First-principles data

low-density a-InGaZnO4 model with ρ = 5.24 g·cm⁻³, Ga atom (neighbours O at 1.85, 1.88, 1.95, 1.98 and 2.15 Å; nearest metal Zn at 3.03 Å), defect-free, quenched sample 2 by DFT (r2SCAN) (remark: not checked against measurements; a learned potential made the glass) => initial-state Ga 1s core-level shift (CLS) from the mean Ga binding energy in the defect-free film -0.12 eV